DFT results

DFT-HSE06 predicts that diffusion of interstitial Ta in diamond cubic silicon (#227) (path: the lowest for long-range travel, charge 0) (remark: a change of spin could lower the barrier; the same calculation in r2SCAN missed its lab check) has a migration volume (positive if pressure raises the barrier) of 14.3 Å^3, a rate of change of the diffusion barrier with equibiaxial tensile strain in the (001) plane, lowest value over orientations of -153 meV/%, a maximum ∂E_m/∂ε_biax over orientations, (001) plane, tensile strain positive of -87 meV/%, a minimum strain derivative of the migration barrier over orientations, uniaxial stress along [110] (tensile strain positive) of -95 meV/% and a (∂E_m/∂ε)_max over orientations, uniaxial stress along [110], tension positive of -7 meV/%. DFT-PBEsol predicts that W migration by the interstitial mechanism in 4H-SiC (P63mc) (path: the lowest for long-range travel within one plane, charge 0) (remark: a rival form or path lies close; not checked against measurements) has a migration volume (positive if pressure raises the barrier) of 5.8 Å^3, a dE_m/dε for in-plane biaxial strain, (001) plane (ε > 0 in tension) of 83 meV/%, a minimum strain derivative of the migration barrier over orientations, uniaxial stress along [100] (tensile strain positive) of -18 meV/% and a (∂E_m/∂ε)_max over orientations, uniaxial stress along [100], tension positive of 104 meV/%.